Calculated properties

Compound & Space group & Functional & Result & observed \\
\hline
ZrTiMo & P3m1 & r²SCAN & density 7.194 g/cm³; mean distance to the nearest neighbour 2.766 Å; lattice constant a 4.574 Å; lattice constant c 2.994 Å; mean distance from the Ti site to its 14 nearest neighbours 3.061 Å & - \\
Ti2PtS4Se2 & P3m1 & r2SCAN+D3(BJ) & density 5.287 g/cm³; mean distance to the nearest neighbour 2.439 Å; lattice constant a 3.503 Å; lattice constant c 17.05 Å; mean distance from the Ti site to its 6 nearest neighbours 2.466 Å & - \\
TiHf2Nb3C3 & R3, No. 146 & r²SCAN & density 9.105 g/cm³; mean distance to the nearest neighbour 2.191 Å; lattice constant a 5.462 Å; lattice constant c 15.24 Å; mean distance from the Hf site to its 3 nearest neighbours 2.264 Å & - \\
MgIn2S4 & I-42m & r²SCAN & density 3.566 g/cm³; mean distance to the nearest neighbour 2.460 Å; lattice constant a 5.577 Å; lattice constant c 11.45 Å; mean distance from the S site to its 3 nearest neighbours 2.470 Å & MgIn2S4 (spinel, Fd-3m): density = 4.132 g/cm³ (X-ray density) \\
IrC2 & Immm, No. 71 & r²SCAN & density 11.88 g/cm³; mean distance to the nearest neighbour 1.579 Å; lattice constant a 2.758 Å; lattice constant b 4.426 Å; lattice constant c 4.954 Å; mean distance from the C site to its 7 nearest neighbours 2.303 Å & - \\
MgSn2O5 & Cmcm & r²SCAN & density 5.463 g/cm³; mean distance to the nearest neighbour 2.013 Å; lattice constant a 3.941 Å; lattice constant b 10.32 Å; lattice constant c 10.21 Å; mean distance from the Sn site to its 6 nearest neighbours 2.077 Å & - \\
SrThBr6 & R-3, No. 148 & r²SCAN & density 4.363 g/cm³; mean distance to the nearest neighbour 2.876 Å; lattice constant a 7.208 Å; lattice constant c 20.28 Å; mean distance from the Br site to its 2 nearest neighbours 2.957 Å & - \\
MgCd3Se4 & P-43m & r²SCAN & density 4.991 g/cm³; mean distance to the nearest neighbour 2.607 Å; lattice constant a 6.086 Å; mean distance from the Se site to its 4 nearest neighbours 2.636 Å & - \\
Ta2IrPtCu2Al2 & P-4m2, No. 115 & r²SCAN & density 13.08 g/cm³; mean distance to the nearest neighbour 2.668 Å; lattice constant a 4.380 Å; lattice constant c 6.158 Å; mean distance from the Ta site to its 8 nearest neighbours 2.677 Å & - \\
Zr3CN2 & P-3m1 & r²SCAN & density 6.993 g/cm³; mean distance to the nearest neighbour 2.296 Å; lattice constant a 3.276 Å; lattice constant c 8.012 Å; mean distance from the Zr site to its 6 nearest neighbours 2.316 Å & - \\
V6WSn & Pm-3, No. 200 & r²SCAN & density 8.694 g/cm³; mean distance to the nearest neighbour 2.426 Å; lattice constant a 4.879 Å; mean distance from the Sn site to its 12 nearest neighbours 2.754 Å & - \\
cubic perovskite CaNbO3 & Pm-3m & PBEsol & density 4.760 g/cm³; mean distance to the nearest neighbour 2.156 Å; lattice constant a 3.982 Å; mean distance from the Ca site to its 12 nearest neighbours 2.816 Å & - \\